PBE+D3(BJ) gives an isolated sheet of ordered InTe0.5Se0.25S0.25 (Cm, #8) (N = 2 layers) (remark: doubtful) an electron affinity (EA) of 4.27 eV. DFT (PBEsol) gives an isolated sheet of ordered BiSbSe0.75S0.25Te2 (remark: doubtful) an electron affinity (EA) of 4.20 eV. optB86b-vdW predicts that a sheet of SnPtS4 (P2/m) (3 layers) has an electron affinity (EA) of 5.07 eV. hybrid DFT (HSE06) gives an isolated sheet of ordered AlTe0.5Se0.5 (R3m, #160) (N = 4 layers) (remark: doubtful) an electron affinity (EA) of 4.07 eV. DFT (PBEsol) predicts that the (100) surface of B2Te5 (I4/m) (7.6 Å film) has an electron affinity (EA) of 4.14 eV. Experiment gives TlI (Cmcm) an electron affinity of 3 eV (p-type). HSE06@PBE predicts that the (110) surface of CsCl-type TlI (Pm-3m) (5.9 Å film) has an electron affinity (EA) of 3.38 eV. DFT (r2SCAN) predicts that wurtzite MgTe (11-20) (4.6 Å thick) has an electron affinity (EA) of 2.76 eV. r²SCAN+rVV10 predicts that an isolated sheet of GeSb2SeTe3 (R3m, #160) (1 layer thick) (remark: doubtful) has an electron affinity (EA) of 4.91 eV. PBEsol+D3 gives the (11-20) surface of GaAlN2 (P3m1) (6.3 Å film) an electron affinity (EA) of 3.54 eV. DFT (LDA) gives an isolated sheet of SnPtS2Se2 (P2/m, #10) (1 layer thick) an electron affinity (EA) of 4.77 eV. DFT (PBE) gives ordered Mg0.5Cd0.5Te (11-20) (R3m, #160) (4.6 Å thick) an electron affinity (EA) of 3.33 eV. LDA+SOC predicts that a sheet of Ge2SeS has an electron affinity (EA) of 3.73 eV. DFT (PBEsol) gives the (11-20) surface of AlBNP (P3m1) (11.1 Å film) an electron affinity (EA) of 3.50 eV. DFT (LDA) predicts that the (10-10) surface of CsCdBr3 (P63/mmc) (6.6 Å film) has an electron affinity (EA) of 2.89 eV. DFT (PBEsol) gives Sr2FeH6 (111) (Fm-3m, #225) (4.3 Å thick) (remark: doubtful) an electron affinity (EA) of 1.00 eV. HSE06@PBE predicts that an isolated sheet of ordered In0.5Ga0.5Se (P-3m1, #164) (1 layer thick) (remark: doubtful) has an electron affinity (EA) of 4.14 eV.